Calculated properties

a-InGaZnO4 at a low density of 4.75 g/cm³, O atom (bonded to 2 Ga and 1 Zn at 1.82 to 2.01 Å) (the higher in coupling of 2 such), quenched structure 2, no defects / HSE06 on r²SCAN geometries (remark: such values missed their lab check; a learned potential made the glass) / quadrupole coupling C_Q of ¹⁷O 6.04 MHz